First-principles data

Crystal  Symmetry  Case  Functional  RPBE E_ads(H2O, molecular) [eV]
Pd2B  Pnnm  (110)-oriented surface  RPBE  -0.26
CoZrGe  Pnma  (101)-oriented surface  RPBE  -0.69
Sn6Co4Gd  I-42m  (101)-oriented surface  RPBE  -0.73
Ti5SiSb2  I4/mcm  (100)-oriented surface  RPBE  -0.71